Relaxed structures from a DFT study of Ta at the coincidence interface of Cu(111) with two sheets of graphene

They can include metastable forms and reference structures, such as a clean host or a free molecule. Learned potentials proposed many of the starting structures, and made any amorphous part.

A periodic cell (C52Cu83Ta), relaxed in r2SCAN+rVV10 with the first 38 atoms held:
136
Lattice="7.5521 4.3602 0 -7.5521 4.3602 0 0 0 22.0995" pbc="T T T"
C -0.976 0.972 15.995
C 1.734 1.643 15.992
C 3.09 1.979 15.993
C -0.589 2.314 15.988
C 0.766 2.649 15.987
C -2.912 2.985 15.992
C -1.557 3.321 15.987
C 3.477 3.32 15.992
C -5.236 3.655 15.992
C 4.833 3.656 15.995
C -3.881 3.991 15.993
C 1.154 3.991 15.98
C 2.509 4.326 15.987
C -6.204 4.662 15.993
C -1.17 4.662 15.98
C 0.186 4.997 15.978
C 5.22 4.997 15.995
C -3.493 5.333 15.992
C -2.138 5.668 15.987
C 2.897 5.668 15.988
C 4.252 6.003 15.995
C 0.573 6.339 15.98
C 1.929 6.674 15.987
C -1.75 7.01 15.988
C -0.395 7.345 15.987
C -0.008 8.686 15.992
Cu -1.072 1.363 19.25
Cu 5.219 3.543 19.25
Cu 3.962 5.725 19.25
Cu 1.446 1.365 19.251
Cu -4.851 3.544 19.251
Cu -2.331 3.541 19.253
Cu 0.188 3.544 19.256
Cu 2.705 3.545 19.253
Cu -3.59 5.722 19.251
Cu -1.074 5.722 19.256
Cu 1.443 5.726 19.256
Cu 0.183 7.905 19.253
Cu -2.349 2.097 1.246
Cu 0.167 2.099 1.248
Cu 2.682 2.098 1.247
Cu -6.128 4.277 1.25
Cu -3.61 4.275 1.246
Cu -1.094 4.278 1.248
Cu 1.427 4.279 1.248
Cu 3.944 4.275 1.247
Cu 6.461 4.277 1.25
Cu -2.352 6.456 1.248
Cu 2.686 6.456 1.248
Cu 0.167 6.458 1.251
Cu -1.101 1.372 3.309
Cu 1.411 1.372 3.31
Cu 5.193 3.55 3.31
Cu -4.882 3.55 3.309
Cu -2.363 3.552 3.305
Cu 0.156 3.558 3.306
Cu 2.673 3.552 3.308
Cu -3.625 5.73 3.305
Cu -1.103 5.735 3.31
Cu 1.416 5.735 3.31
Cu 3.937 5.729 3.306
Cu 0.155 7.913 3.315
Cu 0.142 0.641 5.383
Cu -3.635 2.823 5.359
Cu -1.114 2.827 5.358
Cu 1.398 2.828 5.362
Cu 3.918 2.823 5.361
Cu -4.905 5 5.375
Cu -2.378 5.007 5.358
Cu 0.143 5.02 5.377
Cu 2.663 5.008 5.362
Cu 5.19 4.998 5.376
Cu -1.112 7.187 5.384
Cu 1.397 7.188 5.384
Cu -2.376 2.098 7.403
Cu 0.131 2.105 7.408
Cu 2.64 2.099 7.409
Cu -3.651 4.276 7.406
Cu -1.127 4.291 7.404
Cu 1.393 4.295 7.409
Cu 3.917 4.276 7.407
Cu -2.384 6.459 7.409
Cu 2.653 6.464 7.412
Cu -6.189 4.268 7.48
Cu 6.455 4.264 7.483
Cu 0.135 6.496 7.484
Cu -2.396 3.556 9.418
Cu 0.124 3.564 9.422
Cu 2.639 3.556 9.42
Cu -3.66 5.731 9.423
Cu 3.905 5.733 9.423
Cu -1.137 1.378 9.461
Cu 1.362 1.38 9.465
Cu 5.156 3.537 9.459
Cu -4.92 3.557 9.469
Cu -1.134 5.735 9.463
Cu 1.396 5.752 9.471
Ta 0.102 7.918 10.327
C 6.617 4.566 12.45
C -0.353 6.563 12.445
C -1.326 7.577 12.444
C 0.429 0.541 12.458
C -6.15 3.888 12.463
C 1.011 6.899 12.456
C -1.905 1.213 12.561
C 0.816 1.886 12.572
C 2.167 2.212 12.627
C -1.513 2.547 12.618
C -0.155 2.883 12.62
C 4.868 2.88 12.557
C -3.834 3.218 12.624
C -2.48 3.552 12.648
C 2.555 3.552 12.649
C 3.909 3.886 12.614
C -4.792 4.225 12.572
C 0.229 4.222 12.616
C 1.588 4.558 12.62
C -2.093 4.892 12.613
C -0.741 5.219 12.556
C 4.297 5.231 12.611
C -4.415 5.564 12.622
C -3.062 5.901 12.613
C 1.981 5.891 12.567
C 3.33 6.234 12.62
Cu 0.173 0.64 21.294
Cu -3.604 2.819 21.291
Cu -1.086 2.818 21.292
Cu 1.433 2.818 21.293
Cu 3.95 2.818 21.291
Cu -4.862 4.998 21.294
Cu -2.345 4.998 21.292
Cu 0.174 4.999 21.297
Cu 2.691 4.999 21.292
Cu 5.209 4.998 21.292
Cu -1.086 7.179 21.296
Cu 1.432 7.179 21.296

A periodic cell (C52Cu83Ta), relaxed in r2SCAN+rVV10 with the first 38 atoms held:
136
Lattice="7.5521 4.3602 0 -7.5521 4.3602 0 0 0 22.0995" pbc="T T T"
C -0.976 0.972 15.995
C 1.734 1.643 15.992
C 3.09 1.979 15.993
C -0.589 2.314 15.988
C 0.766 2.649 15.987
C -2.912 2.985 15.992
C -1.557 3.321 15.987
C 3.477 3.32 15.992
C -5.236 3.655 15.992
C 4.833 3.656 15.995
C -3.881 3.991 15.993
C 1.154 3.991 15.98
C 2.509 4.326 15.987
C -6.204 4.662 15.993
C -1.17 4.662 15.98
C 0.186 4.997 15.978
C 5.22 4.997 15.995
C -3.493 5.333 15.992
C -2.138 5.668 15.987
C 2.897 5.668 15.988
C 4.252 6.003 15.995
C 0.573 6.339 15.98
C 1.929 6.674 15.987
C -1.75 7.01 15.988
C -0.395 7.345 15.987
C -0.008 8.686 15.992
Cu -1.072 1.363 19.25
Cu 5.219 3.543 19.25
Cu 3.962 5.725 19.25
Cu 1.446 1.365 19.251
Cu -4.851 3.544 19.251
Cu -2.331 3.541 19.253
Cu 0.188 3.544 19.256
Cu 2.705 3.545 19.253
Cu -3.59 5.722 19.251
Cu -1.074 5.722 19.256
Cu 1.443 5.726 19.256
Cu 0.183 7.905 19.253
Cu -2.274 2.087 1.247
Cu 0.246 2.089 1.249
Cu 2.765 2.087 1.247
Cu -6.046 4.271 1.246
Cu -3.531 4.266 1.246
Cu 1.504 4.268 1.25
Cu 4.021 4.266 1.245
Cu 6.538 4.27 1.245
Cu -2.27 6.449 1.244
Cu 2.761 6.449 1.247
Cu 0.245 6.45 1.248
Cu -1.014 4.268 1.25
Cu -0.984 1.362 3.307
Cu 1.535 1.362 3.307
Cu -4.761 3.538 3.306
Cu -2.242 3.537 3.309
Cu 0.274 3.539 3.314
Cu 2.789 3.537 3.308
Cu 5.309 3.54 3.303
Cu -3.497 5.716 3.303
Cu -0.983 5.72 3.308
Cu 1.529 5.718 3.309
Cu 4.045 5.717 3.305
Cu 0.274 7.906 3.304
Cu 0.303 0.643 5.373
Cu -3.476 2.805 5.36
Cu -0.954 2.811 5.38
Cu 1.556 2.811 5.381
Cu 4.078 2.806 5.355
Cu -4.73 4.99 5.358
Cu -2.205 4.982 5.374
Cu 0.3 4.984 5.382
Cu 2.805 4.981 5.375
Cu 5.334 4.991 5.356
Cu -0.954 7.171 5.358
Cu 1.556 7.169 5.36
Cu -2.185 2.079 7.41
Cu 2.855 2.08 7.402
Cu -5.96 4.269 7.402
Cu -3.435 4.253 7.408
Cu 4.104 4.256 7.399
Cu 6.624 4.271 7.401
Cu -2.176 6.436 7.404
Cu 0.327 6.441 7.41
Cu 2.837 6.436 7.407
Cu 0.335 2.114 7.479
Cu -0.9 4.244 7.478
Cu 1.561 4.245 7.483
Cu 1.637 1.353 9.449
Cu -4.674 3.528 9.417
Cu 2.886 3.531 9.449
Cu 5.396 3.529 9.415
Cu -3.409 5.706 9.421
Cu 4.128 5.707 9.42
Cu 0.356 7.897 9.419
Cu -0.899 1.352 9.462
Cu -2.145 3.512 9.47
Cu -0.897 5.7 9.471
Cu 1.599 5.72 9.463
Ta 0.4 3.516 10.317
C 0.14 2.142 12.449
C 1.504 2.478 12.43
C 1.895 3.826 12.421
C 0.922 4.84 12.431
C 2.475 1.471 12.543
C -0.833 3.155 12.464
C 3.253 4.163 12.53
C -0.442 4.504 12.454
C 1.311 6.184 12.541
C -0.246 0.797 12.562
C -2.19 2.818 12.574
C 4.213 3.157 12.591
C -4.502 3.491 12.636
C 5.567 3.491 12.634
C -3.148 3.826 12.621
C -6.827 4.16 12.605
C -5.469 4.497 12.604
C 5.955 4.831 12.617
C -2.76 5.17 12.612
C -1.411 5.513 12.56
C 3.632 5.502 12.593
C 4.984 5.839 12.616
C -3.728 6.172 12.593
C 2.662 6.511 12.597
C -1.018 6.846 12.61
C 0.341 7.181 12.605
Cu 0.213 0.636 21.292
Cu -3.565 2.814 21.291
Cu -1.046 2.814 21.295
Cu 1.473 2.814 21.296
Cu 3.989 2.814 21.291
Cu -4.822 4.995 21.29
Cu -2.305 4.994 21.294
Cu 0.212 4.995 21.297
Cu 2.729 4.994 21.294
Cu 5.247 4.994 21.289
Cu -1.047 7.175 21.291
Cu 1.471 7.176 21.293

A periodic cell (C52Cu84), relaxed in r2SCAN+rVV10 with the first 38 atoms held:
136
Lattice="7.5521 4.3602 0 -7.5521 4.3602 0 0 0 22.0995" pbc="T T T"
C -0.976 0.972 15.995
C 1.734 1.643 15.992
C 3.09 1.979 15.993
C -0.589 2.314 15.988
C 0.766 2.649 15.987
C -2.912 2.985 15.992
C -1.557 3.321 15.987
C 3.477 3.32 15.992
C -5.236 3.655 15.992
C 4.833 3.656 15.995
C -3.881 3.991 15.993
C 1.154 3.991 15.98
C 2.509 4.326 15.987
C -6.204 4.662 15.993
C -1.17 4.662 15.98
C 0.186 4.997 15.978
C 5.22 4.997 15.995
C -3.493 5.333 15.992
C -2.138 5.668 15.987
C 2.897 5.668 15.988
C 4.252 6.003 15.995
C 0.573 6.339 15.98
C 1.929 6.674 15.987
C -1.75 7.01 15.988
C -0.395 7.345 15.987
C -0.008 8.686 15.992
Cu -1.072 1.363 19.25
Cu 5.219 3.543 19.25
Cu 3.962 5.725 19.25
Cu 1.446 1.365 19.251
Cu -4.851 3.544 19.251
Cu -2.331 3.541 19.253
Cu 0.188 3.544 19.256
Cu 2.705 3.545 19.253
Cu -3.59 5.722 19.251
Cu -1.074 5.722 19.256
Cu 1.443 5.726 19.256
Cu 0.183 7.905 19.253
Cu -2.327 2.093 1.232
Cu 0.19 2.093 1.233
Cu 2.708 2.093 1.233
Cu -6.103 4.274 1.233
Cu -3.586 4.273 1.233
Cu -1.069 4.273 1.234
Cu 1.449 4.273 1.234
Cu 3.967 4.273 1.232
Cu 6.484 4.274 1.232
Cu -2.327 6.453 1.233
Cu 0.19 6.454 1.234
Cu 2.708 6.453 1.233
Cu -1.07 1.366 3.286
Cu 1.448 1.366 3.286
Cu -4.845 3.546 3.286
Cu -2.328 3.546 3.286
Cu 0.189 3.546 3.287
Cu 2.707 3.546 3.286
Cu 5.224 3.546 3.286
Cu -3.587 5.726 3.286
Cu -1.069 5.726 3.287
Cu 1.448 5.726 3.287
Cu 3.965 5.726 3.286
Cu 0.189 7.906 3.286
Cu 0.188 0.638 5.34
Cu -3.588 2.818 5.34
Cu -1.071 2.819 5.34
Cu 1.447 2.818 5.339
Cu 3.965 2.819 5.34
Cu -4.846 4.999 5.339
Cu -2.329 4.999 5.34
Cu 0.188 4.998 5.34
Cu 2.706 4.998 5.34
Cu 5.223 4.999 5.34
Cu -1.07 7.179 5.34
Cu 1.447 7.178 5.34
Cu -2.324 2.095 7.388
Cu 0.192 2.095 7.386
Cu 2.711 2.095 7.385
Cu -6.1 4.274 7.385
Cu -3.582 4.275 7.385
Cu -1.065 4.276 7.387
Cu 1.452 4.274 7.387
Cu 3.97 4.275 7.388
Cu 6.487 4.275 7.388
Cu -2.323 6.456 7.387
Cu 0.194 6.454 7.388
Cu 2.711 6.454 7.387
Cu -1.066 1.367 9.422
Cu 1.451 1.366 9.416
Cu -4.839 3.547 9.416
Cu 0.191 3.547 9.421
Cu 2.708 3.547 9.42
Cu 5.227 3.548 9.422
Cu -2.324 3.55 9.42
Cu -3.584 5.73 9.416
Cu -1.065 5.73 9.422
Cu 1.453 5.726 9.422
Cu 3.97 5.728 9.422
Cu 0.195 7.906 9.42
C -0.985 0.961 12.684
C 0.37 1.297 12.69
C -1.954 1.967 12.683
C 3.082 1.967 12.695
C -4.278 2.638 12.689
C 0.758 2.639 12.686
C 2.114 2.974 12.688
C -1.566 3.309 12.683
C -0.21 3.644 12.679
C 4.824 3.644 12.684
C -3.89 3.98 12.695
C 6.179 3.98 12.683
C -2.535 4.315 12.688
C 2.501 4.315 12.683
C -6.214 4.651 12.695
C 3.856 4.651 12.683
C -4.858 4.986 12.699
C 0.177 4.986 12.678
C 1.532 5.322 12.679
C -2.147 5.656 12.686
C -0.792 5.992 12.679
C 4.243 5.992 12.684
C -3.115 6.663 12.689
C 1.919 6.663 12.686
C -0.404 7.334 12.683
C 0.951 7.67 12.689
Cu 0.185 0.638 21.285
Cu -3.592 2.817 21.285
Cu -1.074 2.816 21.286
Cu 1.445 2.817 21.286
Cu 3.962 2.816 21.285
Cu -4.849 4.997 21.285
Cu -2.333 4.996 21.286
Cu 0.185 4.997 21.288
Cu 2.703 4.997 21.286
Cu 5.22 4.997 21.283
Cu -1.074 7.177 21.286
Cu 1.443 7.178 21.286

A slab (C52Cu83Ta), relaxed in r2SCAN+rVV10 with the first 38 atoms held:
136
Lattice="7.5521 4.3602 0 -7.5521 4.3602 0 0 0 31.86" pbc="T T F"
C -0.976 0.972 9.832
C 1.734 1.643 9.83
C 3.09 1.979 9.83
C -0.589 2.314 9.825
C 0.766 2.649 9.824
C -2.912 2.985 9.829
C -1.557 3.321 9.824
C 3.477 3.32 9.829
C -5.236 3.655 9.83
C 4.833 3.656 9.832
C -3.881 3.991 9.83
C 1.154 3.991 9.818
C 2.509 4.326 9.824
C -6.204 4.662 9.83
C -1.17 4.662 9.818
C 0.186 4.997 9.815
C 5.22 4.997 9.832
C -3.493 5.333 9.83
C -2.138 5.668 9.824
C 2.897 5.668 9.825
C 4.252 6.003 9.832
C 0.573 6.339 9.818
C 1.929 6.674 9.824
C -1.75 7.01 9.825
C -0.395 7.345 9.824
C -0.008 8.686 9.829
Cu -1.072 1.363 13.087
Cu 1.446 1.365 13.088
Cu -4.851 3.544 13.088
Cu -2.331 3.541 13.09
Cu 0.188 3.544 13.093
Cu 2.705 3.545 13.09
Cu 5.219 3.543 13.087
Cu -3.59 5.722 13.088
Cu -1.074 5.722 13.093
Cu 1.443 5.726 13.093
Cu 3.962 5.725 13.087
Cu 0.183 7.905 13.09
C 0.415 1.35 6.466
C 1.771 1.686 6.466
C -1.909 2.021 6.466
C -0.553 2.356 6.466
C -4.232 2.692 6.466
C -2.877 3.027 6.466
C 2.158 3.027 6.466
C 3.513 3.363 6.466
C -5.2 3.698 6.466
C -0.166 3.698 6.465
C 1.19 4.033 6.465
C 6.224 4.033 6.467
C -7.524 4.369 6.466
C -2.489 4.369 6.466
C -1.134 4.704 6.465
C 3.901 4.704 6.467
C -4.813 5.04 6.467
C 5.256 5.04 6.467
C -3.458 5.375 6.466
C 1.577 5.375 6.465
C 2.933 5.71 6.466
C -0.747 6.046 6.465
C 0.609 6.381 6.465
C -3.07 6.717 6.466
C -1.715 7.052 6.466
C 0.996 7.723 6.466
Cu 0.187 0.638 15.126
Cu -3.593 2.816 15.127
Cu -1.075 2.816 15.127
Cu 1.444 2.819 15.128
Cu 3.962 2.818 15.126
Cu -4.849 4.995 15.125
Cu -2.334 4.995 15.127
Cu 0.186 4.998 15.128
Cu 2.703 4.998 15.129
Cu 5.218 4.999 15.123
Cu -1.072 7.176 15.127
Cu 1.444 7.177 15.13
Cu -2.33 2.092 17.179
Cu 0.188 2.093 17.176
Cu 2.706 2.088 17.172
Cu -6.105 4.274 17.179
Cu -3.588 4.272 17.179
Cu -1.066 4.275 17.173
Cu 1.448 4.273 17.18
Cu 3.965 4.272 17.178
Cu 6.478 4.275 17.171
Cu -2.329 6.452 17.176
Cu 0.189 6.453 17.18
Cu 2.706 6.453 17.178
Cu -1.072 1.371 19.237
Cu 1.451 1.365 19.237
Cu -4.843 3.546 19.237
Cu 0.195 3.549 19.236
Cu 2.709 3.539 19.225
Cu -2.319 3.552 19.224
Cu 5.223 3.55 19.237
Cu -3.584 5.723 19.238
Cu -1.064 5.73 19.236
Cu 1.451 5.729 19.236
Cu 3.966 5.729 19.237
Cu 0.184 7.913 19.225
Cu 0.181 0.642 21.289
Cu -3.574 2.828 21.289
Cu -1.062 2.827 21.29
Cu 1.451 2.811 21.289
Cu 3.962 2.812 21.289
Cu -4.845 4.995 21.302
Cu -2.319 5.003 21.29
Cu 0.193 5.002 21.301
Cu 2.706 4.987 21.29
Cu 5.22 5.003 21.302
Cu -1.076 7.187 21.289
Cu 1.436 7.187 21.29
Cu 0.191 2.096 23.339
Cu -2.325 6.454 23.339
Cu -2.276 2.089 23.365
Cu 2.709 2.1 23.354
Cu 1.418 4.235 23.363
Cu 3.999 4.235 23.364
Cu -6.12 4.323 23.364
Cu -3.565 4.321 23.365
Cu -1.072 4.272 23.354
Cu 6.49 4.273 23.354
Cu 0.141 6.447 23.363
Ta 2.708 6.455 23.502
Cu -1.04 1.35 25.406
Cu 1.454 1.399 25.405
Cu -2.336 3.542 25.404
Cu 0.163 3.536 25.408
Cu 5.255 3.537 25.405
Cu 2.709 3.566 25.398
Cu -1.092 5.71 25.408
Cu -3.586 5.761 25.406
Cu 0.207 7.9 25.397
Cu -4.84 3.59 25.565
Cu 1.413 5.707 25.563
Cu 4.005 5.71 25.565

A slab (C52Cu83Ta), relaxed in r2SCAN+rVV10 with the first 38 atoms held:
136
Lattice="7.5521 4.3602 0 -7.5521 4.3602 0 0 0 31.86" pbc="T T F"
C -0.976 0.972 9.832
C 1.734 1.643 9.83
C 3.09 1.979 9.83
C -0.589 2.314 9.825
C 0.766 2.649 9.824
C -2.912 2.985 9.829
C -1.557 3.321 9.824
C 3.477 3.32 9.829
C -5.236 3.655 9.83
C 4.833 3.656 9.832
C -3.881 3.991 9.83
C 1.154 3.991 9.818
C 2.509 4.326 9.824
C -6.204 4.662 9.83
C -1.17 4.662 9.818
C 0.186 4.997 9.815
C 5.22 4.997 9.832
C -3.493 5.333 9.83
C -2.138 5.668 9.824
C 2.897 5.668 9.825
C 4.252 6.003 9.832
C 0.573 6.339 9.818
C 1.929 6.674 9.824
C -1.75 7.01 9.825
C -0.395 7.345 9.824
C -0.008 8.686 9.829
Cu -1.072 1.363 13.087
Cu 1.446 1.365 13.088
Cu -4.851 3.544 13.088
Cu -2.331 3.541 13.09
Cu 0.188 3.544 13.093
Cu 2.705 3.545 13.09
Cu 5.219 3.543 13.087
Cu -3.59 5.722 13.088
Cu -1.074 5.722 13.093
Cu 1.443 5.726 13.093
Cu 3.962 5.725 13.087
Cu 0.183 7.905 13.09
C 0.378 1.331 6.473
C 1.734 1.667 6.473
C -1.945 2.002 6.474
C -0.59 2.338 6.473
C -4.269 2.673 6.474
C -2.914 3.008 6.474
C 2.121 3.008 6.473
C 3.477 3.344 6.474
C -5.237 3.679 6.474
C -0.203 3.679 6.472
C 1.153 4.015 6.472
C 6.188 4.014 6.474
C -2.526 4.35 6.473
C -1.171 4.685 6.472
C 3.864 4.685 6.474
C -4.85 5.021 6.474
C 5.219 5.021 6.474
C -3.495 5.356 6.473
C 1.54 5.356 6.472
C 2.896 5.691 6.473
C -0.784 6.027 6.472
C 0.572 6.362 6.472
C -3.107 6.698 6.473
C -1.752 7.033 6.473
C 0.959 7.704 6.473
C -0.009 8.71 6.474
Cu 0.186 0.637 15.127
Cu -3.592 2.817 15.123
Cu -1.074 2.816 15.125
Cu 1.444 2.816 15.128
Cu 3.962 2.818 15.124
Cu -4.848 4.999 15.127
Cu -2.333 4.998 15.128
Cu 0.184 4.996 15.13
Cu 2.703 4.997 15.125
Cu 5.221 4.997 15.122
Cu -1.072 7.178 15.128
Cu 1.444 7.178 15.126
Cu -2.327 2.093 17.175
Cu 0.189 2.094 17.177
Cu 2.709 2.095 17.177
Cu -6.102 4.273 17.176
Cu -3.586 4.271 17.177
Cu -1.069 4.272 17.178
Cu 1.452 4.275 17.177
Cu 3.967 4.273 17.176
Cu 6.482 4.276 17.176
Cu -2.327 6.455 17.177
Cu 0.192 6.454 17.178
Cu 2.708 6.454 17.177
Cu -1.065 1.371 19.235
Cu 1.452 1.368 19.232
Cu -4.845 3.549 19.235
Cu -2.322 3.548 19.236
Cu 2.713 3.546 19.236
Cu 5.226 3.546 19.235
Cu 0.2 3.552 19.231
Cu -3.582 5.722 19.23
Cu -1.066 5.729 19.232
Cu 1.451 5.732 19.237
Cu 3.969 5.729 19.23
Cu 0.188 7.913 19.23
Cu 0.189 0.647 21.295
Cu -3.584 2.824 21.281
Cu -1.054 2.829 21.289
Cu 1.457 2.823 21.296
Cu 3.97 2.808 21.289
Cu -4.843 4.998 21.296
Cu -2.322 4.996 21.295
Cu 0.197 5.006 21.296
Cu 2.708 5 21.282
Cu 5.229 5 21.28
Cu -1.07 7.183 21.296
Cu 1.44 7.189 21.29
Cu -2.315 2.101 23.331
Cu 3.971 4.269 23.331
Cu 2.705 6.46 23.332
Cu 0.206 2.106 23.354
Cu 2.716 2.081 23.352
Cu -6.112 4.281 23.351
Cu -3.58 4.265 23.351
Cu -1.05 4.282 23.354
Cu 1.463 4.281 23.354
Cu 6.479 4.283 23.351
Cu -2.325 6.442 23.351
Cu 0.184 6.467 23.352
Cu -1.014 1.372 25.422
Cu 1.455 1.371 25.412
Cu 2.694 3.508 25.42
Cu 5.254 3.506 25.416
Cu -4.865 3.592 25.416
Cu -2.296 3.591 25.422
Cu 0.2 3.552 25.421
Cu -3.579 5.727 25.418
Cu -1.061 5.73 25.412
Cu 1.408 5.734 25.42
Cu 0.193 7.913 25.418
Ta 3.974 5.731 25.478

A slab (C52Cu84Ta, net moment 3.9 μB), relaxed in r2SCAN+rVV10 with the first 38 atoms held:
137
Lattice="7.5521 4.3602 0 -7.5521 4.3602 0 0 0 31.86" pbc="T T F"
C -0.976 0.972 9.832
C 1.734 1.643 9.83
C 3.09 1.979 9.83
C -0.589 2.314 9.825
C 0.766 2.649 9.824
C -2.912 2.985 9.829
C -1.557 3.321 9.824
C 3.477 3.32 9.829
C -5.236 3.655 9.83
C 4.833 3.656 9.832
C -3.881 3.991 9.83
C 1.154 3.991 9.818
C 2.509 4.326 9.824
C -6.204 4.662 9.83
C -1.17 4.662 9.818
C 0.186 4.997 9.815
C 5.22 4.997 9.832
C -3.493 5.333 9.83
C -2.138 5.668 9.824
C 2.897 5.668 9.825
C 4.252 6.003 9.832
C 0.573 6.339 9.818
C 1.929 6.674 9.824
C -1.75 7.01 9.825
C -0.395 7.345 9.824
C -0.008 8.686 9.829
Cu -1.072 1.363 13.087
Cu 1.446 1.365 13.088
Cu -4.851 3.544 13.088
Cu -2.331 3.541 13.09
Cu 0.188 3.544 13.093
Cu 2.705 3.545 13.09
Cu 5.219 3.543 13.087
Cu -3.59 5.722 13.088
Cu -1.074 5.722 13.093
Cu 1.443 5.726 13.093
Cu 3.962 5.725 13.087
Cu 0.183 7.905 13.09
Ta -3.812 4.019 4.588
C 0.447 1.338 6.479
C 1.795 1.683 6.484
C -1.866 1.996 6.485
C -0.518 2.34 6.478
C -4.202 2.667 6.513
C -2.836 3.004 6.513
C 2.19 3.015 6.479
C 3.548 3.351 6.481
C -5.178 3.682 6.511
C -0.129 3.684 6.476
C 1.223 4.019 6.473
C 6.258 4.019 6.475
C -7.494 4.354 6.478
C -2.445 4.356 6.51
C -1.086 4.692 6.481
C 3.933 4.687 6.481
C -4.786 5.034 6.513
C 5.292 5.023 6.48
C -3.42 5.371 6.514
C 1.609 5.358 6.477
C 2.961 5.683 6.485
C -0.71 6.032 6.477
C 0.639 6.367 6.477
C -3.032 6.715 6.485
C -1.68 7.04 6.478
C 1.016 7.706 6.483
Cu 0.185 0.637 15.126
Cu -3.592 2.817 15.126
Cu -1.074 2.816 15.127
Cu 1.445 2.817 15.128
Cu 3.961 2.816 15.126
Cu -4.85 4.997 15.126
Cu -2.333 4.996 15.128
Cu 0.185 4.997 15.13
Cu 2.703 4.997 15.127
Cu 5.22 4.997 15.124
Cu -1.074 7.177 15.127
Cu 1.443 7.178 15.128
Cu -2.328 2.093 17.177
Cu 0.19 2.093 17.177
Cu 2.708 2.093 17.177
Cu -6.104 4.274 17.177
Cu -3.587 4.273 17.177
Cu -1.069 4.273 17.178
Cu 1.449 4.273 17.178
Cu 3.966 4.273 17.177
Cu 6.483 4.274 17.177
Cu -2.328 6.453 17.177
Cu 0.19 6.454 17.178
Cu 2.707 6.453 17.177
Cu -1.07 1.366 19.234
Cu 1.448 1.366 19.234
Cu -4.846 3.546 19.234
Cu -2.329 3.546 19.234
Cu 0.189 3.546 19.235
Cu 2.707 3.546 19.234
Cu 5.224 3.546 19.234
Cu -3.587 5.726 19.234
Cu -1.07 5.726 19.235
Cu 1.448 5.726 19.235
Cu 3.965 5.726 19.234
Cu 0.189 7.906 19.234
Cu 0.189 0.639 21.291
Cu -3.587 2.819 21.291
Cu -1.07 2.819 21.291
Cu 1.448 2.819 21.292
Cu 3.965 2.819 21.291
Cu -4.846 4.999 21.291
Cu -2.329 4.999 21.292
Cu 0.189 4.999 21.292
Cu 2.706 4.999 21.291
Cu 5.224 4.999 21.291
Cu -1.07 7.18 21.291
Cu 1.447 7.179 21.292
Cu -2.324 2.095 23.343
Cu 0.194 2.095 23.343
Cu 2.711 2.095 23.343
Cu -6.1 4.275 23.343
Cu -3.582 4.275 23.343
Cu -1.065 4.275 23.343
Cu 1.452 4.275 23.343
Cu 3.97 4.275 23.343
Cu 6.487 4.275 23.343
Cu -2.324 6.456 23.343
Cu 0.194 6.455 23.343
Cu 2.711 6.455 23.343
Cu -1.066 1.368 25.381
Cu 1.451 1.368 25.381
Cu -4.842 3.548 25.381
Cu -2.325 3.548 25.381
Cu 0.193 3.548 25.381
Cu 2.71 3.548 25.381
Cu 5.227 3.548 25.381
Cu -3.583 5.728 25.381
Cu -1.066 5.728 25.381
Cu 1.451 5.728 25.381
Cu 3.969 5.728 25.381
Cu 0.193 7.908 25.381
